First-principles data

HISS gives V_Ga close to the interface of Al2O3 on the Ga-terminated (001) face of GaAs (9.0 Å into the GaAs from interface 2, the lower cation-terminated (001) face of GaAs against Al2O3, at a site bonded to 4 As) (remark: one site in one model; shallow levels aren't counted; the defect moves or rebonds away from this site) an energetically favoured charge state with E_F at the top of the GaAs valence band of 1 e and a favored charge state under n-type-limit conditions, E_F = E_C of GaAs of -3 e.

HISS gives an H interstitial defect near the HfO2–GaAs(110) interface (5.4 Å into the amorphous HfO2 from interface 1, the upper (110) face of GaAs against HfO2, bonded to 1 O at charge +1, bonded to 2 Hf at charge -1) (remark: one site in one model; shallow levels aren't counted) an energetically favoured charge state with E_F at the top of the GaAs valence band of 1 e and a favored charge state under n-type-limit conditions, E_F = E_C of GaAs of -1 e.